Simulation summary

When W₃SiN₅ (P6̄2m, No. 189) is calculated with r2SCAN meta-GGA, the density is 9.65 g/cm³, the energy above competing phases is 261 meV/atom, the cohesive energy is 6.32 eV/atom and the states at Fermi level is 0.16 per eV per atom.
When LaNbF₇ (P2₁/c, No. 14) is calculated with r²SCAN+rVV10, the density is 5.21 g/cm³, the energy above competing phases is 0 meV/atom and the cohesive energy is 5.76 eV/atom.